Computed values

lutetium indium oxide (Lu$_3$InO$_6$) (R3) was studied in r²SCAN+U, where its net magnetic moment μ equals 0.00 μ_B/atom.
cesium silver iron chloride (Cs$_2$AgFeCl$_6$) (Fm$\bar{3}$m) was studied in r2SCAN, where its net magnetic moment μ equals 0.00 μ_B/atom.
lithium cobalt vanadium oxide (LiCoVO$_4$) (Imma) was studied in r²SCAN+U+rVV10, where its net magnetic moment μ equals 0.00 μ_B/atom.
Within HSEsol, β-BiCsS$_2$ is found to have a net magnetic moment μ of 0.00 μ_B/atom.
MgRh3H4 (P4/mmm) was studied in r2SCAN, where its net magnetic moment μ equals 0.00 μ_B/atom.
lutetium scandium iron boride (LuScFe$_6$B$_4$) (P6/mmm) was studied in r2SCAN, where its net magnetic moment μ equals 0.00 μ_B/atom.
magnesium iron germanide (MgFe$_3$Ge$_2$) (P6/mmm) was studied in PBE, where its net magnetic moment μ equals 0.00 μ_B/atom.
Within PBE, sodium copper oxide (NaCuO) (I4/mmm) is found to have a net magnetic moment μ of 0.00 μ_B/atom.